First-principles data

| Formula | Space group | System | Theory | Remark | Result |
|---|---|---|---|---|---|
| tungsten silicide WSi₂ | Fm3̄m | - | DFT-LDA | doubtful: it includes the strain energy of another functional's geometry | energy per atom referenced to the MoSi₂-type structure 903.9 meV atom⁻¹ |
| platinum palladium iridium silicide Pt₂PdIrSi₄ | Pm | - | PET-OMat-S (machine-learned potential) | - | compression modulus 177 GPa |
| barium zirconium vanadium oxide Ba₂Zr₂V₃O₁₂ | R3̄ | - | PET-OMat-S (machine-learned potential) | - | volume 13.0 Å³/atom |
| molybdenum tungsten selenide MoW₂Se₉ | Cmmm | - | DFT (PBE) | - | density of states within about 0.4 eV of the Fermi energy 0.814 states/eV per atom |
| magnesium cadmium mercury telluride Mg₂Cd₂HgTe₅ | R3m | - | DFT (PBEsol) | - | hole effective mass (harmonic mean over directions) 0.142 m_e |
| hafnium tin selenide Hf₃SnSe₈ | C2/m | - | TPSS | - | density of states within about 0.4 eV of the Fermi energy 0.217 states/eV per atom |
| TiMoSSe3 | P3m1 | - | PBE+D3(BJ) | - | volume 19.6 Å³/atom |
| AlGaN2 | P3m1 | -3% biaxial strain in the (11-20) plane, other dimensions held | r2SCAN+rVV10 | without LO-TO splitting | ω_max(Γ) 782 cm⁻¹ |
| Y2O2Se | I4/mmm | - | PET-OMat-S (machine-learned potential) | - | volume 17.9 Å³/atom |
| Ga₆P₂AsSb₃ | Pm | - | DFT (PBEsol) | - | compression modulus 62 GPa |
| strontium aluminum zirconium oxide SrAl₂ZrO₆ | P4/mmm | at 8 GPa | rigid-ion Morse (force field) | - | volume 9.8 Å³/atom |
| MoW₃Se₆Te₂ | Pmm2 | - | optB88-vdW | - | hole effective mass (harmonic mean over directions) 1.000 m_e |
| hafnium zirconium sulfide Hf₂ZrS₆ | - | sheet | rev-vdW-DF2 | - | electron affinity 5.37 eV |
| Li6CS | P-6m2 | +1.5% biaxial strain in the (0001) plane | DFT (PBEsol) | - | density of states within about 0.2 eV of the Fermi energy 0.105 states/eV per atom; strain energy per atom 1.811 meV atom⁻¹; avg. in-plane stress (+ = tension) 1.694 GPa |
| PdNi3Si2 | P-3m1 | - | PET-OMat-S (machine-learned potential) | - | volume 11.9 Å³/atom |
| Mn₃GeC | Pm3̄m | - | DFT (PBE) | - | cell length a 3.790 Å; calculated density 7.611 g cm⁻³; nearest-neighbor distance averaged over all atoms 2.052 Å |